DFT results

crystal	space group	method	atomic volume [A^3/atom]
Rh3Co2Al5	C2/m, No. 12	PET-OMat-S (machine-learned potential)	12.8